Compound, Symmetry, System, Theory, Remark, Interaction energy of the pair (negative for attraction) [eV]
monoclinic Sn4Zr2S5ClSe6, No. 8, far configuration, r2SCAN+D3(BJ)-ATM, -, 0.149
monoclinic CdZn8Se9, No. 8, middle impurity pair, HSEsol, doubtful: it includes the strain energy of another functional's geometry, -0.052
triclinic GaLuB2O5N, No. 1, middle impurity pair, vdW-DF-C09, doubtful: it includes the strain energy of another functional's geometry, 0.021
monoclinic Sc6Y6ON11, No. 5, middle impurity pair, MACE-MPA-0 (machine-learned potential), "doubtful: the cells may differ in a second way, such as a distortion that only some of them made, so their differences needn't come from the stated change", 0.248
trigonal Mo7CuN8, No. 156, far configuration, SevenNet-l3i5 (machine-learned potential), -, -0.068
trigonal Al11MgN8As4, No. 156, far configuration, HSE12s, doubtful: it includes the strain energy of another functional's geometry, -0.051
tetragonal Ir8Nb2PbMg5, No. 123, far configuration, mBEEF, doubtful: it includes the strain energy of another functional's geometry, 0.725
triclinic SnCu2Pd6Sr4Sb7, No. 1, near configuration, DFT-r2SCAN, "doubtful: the cells may differ in a second way, such as a distortion that only some of them made, so their differences needn't come from the stated change", -0.071